According to r²SCAN, an O atom (bonded to 2 In and 2 Zn; 3.20 Å from the defect) at an O vacancy (charge +2; the missing O was bonded to 2 Ga and 1 Zn; nearest metals Zn at 2.1 Å, Ga at 2.3 Å, Ga at 2.8 Å, Zn at 3.1 Å and In at 3.1 Å) in amorphous oxide with a metal composition of In:Ga:Zn = 2:1:2 (remark: not checked against measurements; a learned potential made the glass; without the cell's charged background, about 0.2 eV higher per unit of positive charge; with the core hole its sign may differ) has an initial-state contribution to the O 1s binding energy shift from the average over O atoms in the defect-free film of 0.19 eV and a defect-induced initial-state shift in the O 1s binding energy of the same atom of -0.15 eV. According to r2SCAN + T-matrix and Boltzmann transport, a Hf(Ga) center in GaAs (gallium(III) arsenide) (charge +1, no free-carrier scattering) (remark: this method missed its lab check on dopants that give free carriers; the defect's scattering is probably a little low) has a critical defect density n_c for a 10% loss of lattice thermal conductivity (LTC) at room temperature of 6e+18 cm⁻³ and a critical defect density n_c for a 50% loss of lattice thermal conductivity (LTC) at room temperature of 1.1e+20 cm⁻³. According to LAK on r2SCAN geometries, a Zn atom (bonded to 5 O; to 4 O without the defect; 2.98 Å from the defect) at an O vacancy holding one H (charge +1; as H on metal; the missing O was bonded to 3 In and 1 Zn; nearest metals Zn at 1.6 Å, In at 2.1 Å, In at 2.6 Å, Zn at 3.0 Å and In at 3.0 Å) in amorphous In-Ga-Zn oxide (In:Ga:Zn = 5:1:3) (remark: such values missed their lab check; a learned potential made the glass) has a zinc-67 quadrupolar coupling C_Q of 16.9 MHz. At the B2GP-PLYP-D3(BJ)//ωB97X-D3(BJ) level, the NiF⁺ + Cl + 2e⁻ channel in electron ionization of gaseous NiFCl (remark: not checked against measurements) shows a thermodynamic threshold (T = 0 K) of 13.33 eV. According to RPBE, a single copper adatom on Ru(0001) whose surface layer is a quarter Pd (remark: not checked against measurements; the added element's arrangement is assumed) has a minimum activation energy for surface diffusion by hopping of 0.284 eV. According to CCSD(T)//ωB97X-D3(BJ), gaseous AsMe2 (name: dimethylarsenic) (remark: not checked against measurements) has a first vertical ionization energy of 7.97 eV, a vertical electron affinity of 0.60 eV, an adiabatic electron affinity (AEA) of 0.71 eV and an anion vertical detachment energy of 0.70 eV. At the HSE06 level, B on Mg's site next to B on Mg's site in MgO (Fm-3m) (in its lowest form at each charge) (remark: not checked against measurements) shows a V_rel (q = +2, E_F = VBM) of 6.6 Å^3, a ΔV_rel (q = +2, E_F = E_C) of 27.3 Å^3, a (dE_f/dε_∥)_min over orientations, (001) biaxial strain, tension positive, q = +2, E_F = E_VBM of -107 meV/%, a (dE_f/dε_∥)_max over orientations, (001) biaxial strain, tension positive, q = +2, E_F = E_VBM of -77 meV/%, a dE_f/dε for uniaxial stress ∥ [110] (ε > 0 in tension, q = +2, E_F = E_VBM, min. over orientations) of -97 meV/% and an upper limit over orientations of the formation energy vs. tensile strain slope, uniaxial stress along [110], charge +2, Fermi energy at the valence band edge of 21 meV/%. At the ωB97M-V/SMD//B3LYP-D4 with no outer waters level, the aqueous conversion of [Al(OH)2(H2O)3]⁺ (trigonal bipyramidal, singlet) to [Al(OH)2(H2O)4]⁺ (octahedral, singlet) (balanced by liquid water) (remark: not checked against measurements) shows a change in standard Gibbs free energy at 25 °C of 3.0 kJ/mol. At the scalar-relativistic CCSD(T) level, an isolated pair of neutral B and Se atoms (lowest electronic state found, head-on collision, by centre-of-mass energy) (remark: not checked against measurements) shows a distance of closest approach r_0 at E = 1 eV of 1.333 angstrom, a distance of closest approach r_0 at E = 3 eV of 1.287 angstrom, a distance of closest approach r_0 at E = 10 eV of 1.178 angstrom, a distance of closest approach r_0 at E = 30 eV of 1.008 angstrom, a distance of closest approach r_0 at E = 100 eV of 0.757 angstrom and a distance of closest approach r_0 at E = 300 eV of 0.540 angstrom. At the PBE0-D3(BJ) level, the gas-phase reaction Hf(OtBu)4 + NH3 → Hf(NH2)(OtBu)3 + tBuOH (remark: not checked against measurements; the saddle lies below the separated products; the barrier from the reactants' complex may be much higher) shows an enthalpy of activation, ΔH‡, at T = 298 K for a single step, with separated reactants as the zero of enthalpy of 26.4 kJ/mol and a ΔS^‡ of the elementary step at 298 K and 1 bar, vs. separated reactants of -209 J/(mol K). According to LDA, polar orthorhombic Hf0.5Zr0.5O2 (space group 29) with cation-site Sm at 6.25% and compensating O vacancies on 1.56% of the O sublattice (stress-free, one quasi-random Hf15Zr15Sm2O63 cell) (remark: not checked against measurements) has an a-axis length of 5.216 angstrom, a b-axis length of 5.017 angstrom and a lattice constant c of 5.048 angstrom. According to r2SCAN-D4/SMD//B3LYP-D4, F⁻-induced Ge–Si bond scission in the SiGe model cluster Ge(SiH3)F2-SiH3 in water (3 further explicit waters, etchant at 1 mol/L, associative path) (remark: this method missed its lab check) has a free-energy change for forming the third intermediate (cleaved bond, new group at the reaction centre) from the separated reactants at 25 °C of 116.5 kJ/mol and a ΔG of the product complex vs. separated reactants (25 °C) of -29.3 kJ/mol. At the ωB97M-V/SMD//B3LYP-D4 level, the intermediate in the aqueous cleavage of the Si-H bond of Si(SiH3)3-H (a cluster model of silicon) by HF2⁻ (3 further explicit waters, etchant at 1 mol/L, associative path; at this point: adduct) shows a Wiberg bond index (WBI) for the Si-H bond to the departing group of 0.90, an IAO net charge q(Si) of the central atom of 0.34 e, an IAO charge on the leaving H of -0.14 e and a Si-F Wiberg bond order (new bond) of 0.25. At the scalar-relativistic LDA level, a single gas-phase pair of neutral Xe and Tl atoms (lowest electronic state found, head-on collision, by centre-of-mass energy) (remark: not checked against measurements) shows a distance of closest approach r_0 at E = 300 eV of 1.051 angstrom, a distance of closest approach r_0 at E = 1000 eV of 0.787 angstrom and a distance of closest approach r_0 at E = 3000 eV of 0.577 angstrom. According to r2SCAN+rVV10, an AbA-BaB-AbA-stacked MoSe2/WSe2/WSe2 heterotrilayer (bottom layer first) (sites lettered from the bottom, anions in capitals, strained to a common lattice) (remark: not checked against measurements) has a proportion of the conduction-band-edge state localised in layer 2 from the bottom of 0.00 % and a proportion of the conduction-band-edge state localised in layer 3 from the bottom of 0.00 %. At the PBE0-D3(BJ)//ωB97X-D3(BJ) level, the gas-phase dissociative electron attachment e⁻ + La(iPrCp)3 → La(iPrCp)2⁻ + iPrCp (remark: not checked against measurements; a ground state's spin is unsure) shows a thermodynamic threshold (T = 0 K) of 3.68 eV. According to ωB97M-V//r2SCAN+rVV10, O3 on hydroxylated β-Ga2O3(010) with 5.8 nm⁻² terminal and 5.8 nm⁻² bridging OH (coverage 0.73 per nm², intact) (remark: not checked against measurements) has a ΔE_ads (negative means binding) of -0.31 eV. According to rev-vdW-DF2//r2SCAN+rVV10, SiMeCl3 adsorbed on Si(100)-(2×1), with one H on each dimer atom (coverage 0.85 per nm², intact) (remark: not checked against measurements) has a ΔE_ads (negative means binding) of -0.31 eV. At the r2SCAN+rVV10 level, the reaction O-H* + HfCl4 → O-HfCl3* + HCl at a full inhibitor layer of aniline (bound by aniline + OH* → C6H6N* + H2O; 3.9 per nm²), less one molecule per cell, on non-crystalline Ta2O5 with 4.7 surface OH groups per square nanometer (1.27 nm² cell) (remark: not checked against measurements; one patch of a glass that a learned potential made; the slab has a lower form) shows a transition-state energy relative to the separated reactants of -0.27 eV, an activation barrier relative to the adsorbed state of 0.87 eV, an E_TS(inhibited) − E_TS(uninhibited), each at its best site of 1.11 eV, a reaction energy from the separated reactants to the adsorbed products of -0.67 eV and a reaction energy including product desorption, relative to the separated reactants of -0.47 eV. According to ωB97M-V//ωB97X-D3(BJ), the gas-phase electron-impact dissociative ionization Ir(SiH3)(CO)2 + e⁻ → CO⁺ + Ir(SiH3)(CO) + 2e⁻ (remark: not checked against measurements) has a thermodynamic threshold (T = 0 K) of 16.17 eV. According to LDA, TiO2 (rutile) ((101) film clamped to the lattice of MoO2, space group P1, the ideal rutile cell's axes) (remark: not checked against measurements; undoped rutile TiO2 comes out much too soft) has a mean Ti polar displacement along the a axis of 0.000 angstrom, an average polar shift of Ti in the b direction of 0.001 angstrom, a mean Ti polar displacement along the c axis of 0.003 angstrom and a P_ion (formal charges) of 0.6 μC cm⁻². At the LAK on r2SCAN geometries level, an O atom (of a hydroxyl; neighbours In at 2.22 Å (which has 5 O), In at 2.23 Å (6 O), In at 2.41 Å (3 O); H at 0.972 Å; 0.97 Å from the defect) at interstitial H (charge -1; as a hydroxyl; nearest metals In at 2.5 Å, In at 2.7 Å, Zn at 2.8 Å, In at 2.8 Å and In at 3.1 Å) in InGaZnO4 in a low-density amorphous state at 5.24 g/cm³ (remark: such values missed their lab check; a learned potential made the glass; metals trap two of the electrons, and in HSE06 such forms are almost never as stable as charge +1; includes a lasting rearrangement of the glass) shows a nuclear quadrupole coupling constant C_Q of ¹⁷O of -6.46 MHz and a η (EFG) of 0.16. According to rev-vdW-DF2, a 5-layer stack of WSe2 in AbA BcB CaC AcA BaB stacking (sites lettered from the bottom, anions in capitals) (remark: not checked against measurements) has an energy of the valence band top measured from the vacuum level above of -5.053 eV and a CBM vs. vacuum (top surface) of -4.007 eV. According to ωB97M-V//ωB97X-D3(BJ), gaseous InH(hmds) (name: (bis(trimethylsilyl)amido)hydridoindium) (remark: not checked against measurements) has an adiabatic ionisation energy of 5.90 eV.